First-principles data

RPBE on r2SCAN+rVV10 geometries gives an orthorhombic (Pca2_1) ZrO$_{2}$(111) ferroelectric capacitor with Ru(0001) electrodes at zero bias (6 cation planes thick, hcp Ru strained to fit the film, abrupt single-domain model, polarization counted from cubic fluorite, polarized from bottom to top, with one O vacancy just under cation plane 3 from the bottom (by its place in the cubic fluorite), on a site that is fourfold in the bulk, one per 46 Å², neutral cell) (remark: not checked against measurements) a VFE (uncorrected, relative to O$_{2}$ at 0 K) of 5.31 eV.
PBEsol on r2SCAN+rVV10 geometries predicts that a shorted capacitor of wurtzite AlN (0001) between Al(111) electrodes (8 cation planes thick, fcc Al strained to fit the film, abrupt single-domain model, polarized from bottom to top, with one N vacancy in the layer of cation plane 5 from the bottom, one per 58 Å², neutral cell) (remark: not checked against measurements; an electrode reconstructed) has a VFE (uncorrected, relative to N$_{2}$ at 0 K) of 5.30 eV.
PBEsol on r2SCAN+rVV10 geometries gives a short-circuited Ir(111)/Hf$_{0.5}$Zr$_{0.5}$O$_{2}$(111)/Ir(111) capacitor with the film in the ferroelectric Pca2_1 phase (6 cation planes thick, ordered alloy, fcc Ir strained to fit the film, abrupt single-domain model, polarization counted from cubic fluorite, polarized from bottom to top, with one O vacancy just above cation plane 5 from the bottom (by its place in the cubic fluorite), on a site that is threefold in the bulk, one per 45 Å², neutral cell) (remark: not checked against measurements; the vacancy moved to another sort of site, and these values are for that one) a VFE (uncorrected, relative to O$_{2}$ at 0 K) of 3.10 eV.
r2SCAN+rVV10 predicts that a short-circuited Rh(111)/Hf$_{0.5}$Zr$_{0.5}$O$_{2}$(111)/Rh(111) capacitor with the film in the ferroelectric Pca2_1 phase (6 cation planes thick, ordered alloy, fcc Rh strained to fit the film, abrupt single-domain model, polarization counted from cubic fluorite, polarized from bottom to top, with one O vacancy just under cation plane 2 from the bottom (by its place in the cubic fluorite), on a site that is threefold in the bulk, one per 45 Å², neutral cell) (remark: not checked against measurements; includes a local reversal of the film's polarization; the defect may be spread over several sites; includes a slide or shear of the stack) has a VFE (uncorrected, relative to O$_{2}$ at 0 K) of 4.70 eV.